We ran r2SCAN on orthorhombic BaAg3F6 [No. 65] and found that its electron effective mass along [100] is 13 m_0 and its electron effective mass along b is 18 m_0.

When orthorhombic CaLaAgS3 [No. 62] is calculated with r2SCAN, the electron effective mass along b is 0.90 m_0, the electron effective mass along c is 3.0 m_0 and the electron effective mass along [100] is 4.0 m_0.

We ran r2SCAN on monoclinic BaSc2Ge3O10 [No. 11] and found that its electron effective mass along [100] is 0.49 m_0, its electron effective mass along b is 0.60 m_0 and its electron effective mass perpendicular to the ab plane is 0.69 m_0.

When trigonal KNaPtH6 [No. 149] is calculated with r2SCAN, the m_e* in the ab plane is 1.2 m_0 and the electron effective mass along c is 0.59 m_0.

We ran r2SCAN on Ti2ON2 [P1] and found that its electron effective mass along an axis tilted 17 degrees from [1−1−1] is 0.93 m_0, its electron effective mass along an axis tilted 18 degrees from [111] is 1.1 m_0 and its electron effective mass along an axis tilted 15 degrees from [11−1] is 1.1 m_0.

We ran r2SCAN+rVV10 on triclinic C10H8Cl2Cu2N2 [No. 2] and found that its m_e* (17° from [100]) is 6.8 m_0, its conduction-band effective mass at 12° to the b direction is 8.8 m_0 and its electron effective mass perpendicular to the ab plane is 24 m_0.

We ran r2SCAN+rVV10 on tetragonal Sr(PF6)2 [No. 115] and found that its m_e* in the ab plane is 0.64 m_0 and its electron effective mass along c is 0.67 m_0.

When monoclinic Pb2WO5 [No. 12] is calculated with r2SCAN, the electron effective mass at 5° from the normal to the ab plane is 0.67 m_0, the electron effective mass along b is 0.77 m_0 and the m_e* (5° from [100]) is 2.2 m_0.

We ran r2SCAN+rVV10 on monoclinic Na2BaNpCl8 [No. 10] and found that its electron effective mass along an axis tilted 9 degrees from [10−1] is 5.7 m_0 and its electron effective mass along an axis tilted 11 degrees from [101] is 49 m_0.

When orthorhombic In2O3 [No. 60] is calculated with r2SCAN, the electron effective mass along c is 0.18 m_0, the electron effective mass along b is 0.18 m_0 and the electron effective mass along [100] is 0.19 m_0. As measured, In2O3 (Ia-3) has an electron mass of 0.3 m_e (crystalline). As measured, In2O3 (cubic, Ia-3) has an electron mass of 0.3 m_e.

When monoclinic Na2PbCeSe4 [No. 10] is calculated with r2SCAN+rVV10, the electron effective mass along b is 6.4 m_0.

When VO(PO4) [C2/c] is calculated with r2SCAN, the electron m* at 5° relative to the c axis is 0.63 m_0, the m_e* at 5° from the (100) plane normal is 1.5 m_0 and the electron effective mass along b is 5.7 m_0.

When triclinic C7H20ClO2PSi2 [No. 2] is calculated with r2SCAN+rVV10, the conduction-band effective mass at 20° to the b direction is 0.63 m_0, the m_e* at 22° from the (100) plane normal is 0.86 m_0 and the electron effective mass along an axis tilted 13 degrees from [11−1] is 0.97 m_0.

We ran r2SCAN on monoclinic Ba2ZnV2O8 [No. 14] and found that its electron effective mass at 3° from the normal to the ab plane is 2.2 m_0 and its m_e* (3° from [100]) is 7.8 m_0.

We ran r2SCAN+U+rVV10 on tetragonal NaMoCl6 [No. 84] and found that its m_e* in the ab plane is 4.5 m_0 and its electron effective mass along c is 4.0 m_0.

When monoclinic Li4CoHfO6 [No. 5] is calculated with r2SCAN+U, the electron effective mass along an axis tilted 6 degrees from [101] is 2.0 m_0, the electron effective mass along b is 4.3 m_0 and the electron effective mass along an axis tilted 6 degrees from [10−1] is 16 m_0.

We ran r2SCAN on monoclinic Ca7Mg2N6 [No. 12] and found that its electron effective mass along an axis tilted 19 degrees from [10−1] is 0.26 m_0, its electron effective mass along b is 0.36 m_0 and its electron effective mass along an axis tilted 22 degrees from [101] is 0.39 m_0.

When orthorhombic K8As2Se [No. 71] is calculated with r2SCAN+rVV10, the electron effective mass along [100] is 0.21 m_0, the electron effective mass along c is 0.22 m_0 and the electron effective mass along b is 0.23 m_0.

We ran r2SCAN+rVV10 on tetragonal Cs2K2TiO4 [No. 121] and found that its m_e* in the ab plane is 0.57 m_0 and its electron effective mass along c is 0.60 m_0.

When monoclinic Rb3Y2ScSe6 [No. 12] is calculated with r2SCAN+rVV10, the electron effective mass along b is 0.55 m_0, the m_e* (4° from [100]) is 0.57 m_0 and the electron effective mass at 4° from the normal to the ab plane is 0.86 m_0.

We ran r2SCAN on monoclinic K4TcO4 [No. 12] and found that its electron effective mass along b is 6.1 m_0 and its m_e* (6° from [100]) is 33 m_0.

We ran r2SCAN on tetragonal SrIr4In2Ge4 [No. 121] and found that its m_e* in the ab plane is 0.78 m_0 and its electron effective mass along c is 1.6 m_0.

When monoclinic Sr2Mn3(HPO4)2(PO4)2 [No. 14] is calculated with r2SCAN+U, the electron effective mass along an axis tilted 9 degrees from [10−1] is 0.54 m_0 and the effective electron mass m*_e (⊥ to that direction) is 0.52 m_0.

When monoclinic LaAcInN3 [No. 11] is calculated with r2SCAN, the m_e* at 9° from the (100) plane normal is 0.76 m_0, the electron effective mass along b is 0.78 m_0 and the electron m* at 9° relative to the c axis is 1.9 m_0.

We ran r2SCAN+rVV10 on tetragonal Fr2YbI4 [No. 139] and found that its m_e* in the ab plane is 0.32 m_0 and its electron effective mass along c is 0.37 m_0.

When RbMnP2O7 [P21/c] is calculated with r2SCAN+U, the electron effective mass along b is 0.78 m_0 and the electron effective mass along [100] is 1.7 m_0.

We ran r2SCAN+U on In2AlMoO6 [R3] and found that its m_e* in the ab plane is 0.34 m_0 and its electron effective mass along c is 0.35 m_0.

When monoclinic ZnAu2F8 [No. 14] is calculated with r2SCAN, the m_e* at 30° from the (100) plane normal is 0.83 m_0, the electron m* at 30° relative to the c axis is 1.7 m_0 and the electron effective mass along b is 38 m_0.

We ran r2SCAN+rVV10 on tetragonal K2Li2TiSe4 [No. 121] and found that its m_e* in the ab plane is 1.9 m_0 and its electron effective mass along c is 4.8 m_0.

We ran r2SCAN+rVV10 on tetragonal AgHg2AlTe4 [No. 121] and found that its m_e* in the ab plane is 0.064 m_0 and its electron effective mass along c is 0.072 m_0.

When orthorhombic Cs3NbSe4 [No. 62] is calculated with r2SCAN+rVV10, the electron effective mass along [100] is 1.6 m_0, the electron effective mass along c is 2.6 m_0 and the electron effective mass along b is 3.3 m_0.

We ran r2SCAN on monoclinic Cu3Mg3(AsO4)4 [No. 14] and found that its electron effective mass along b is 2.5 m_0.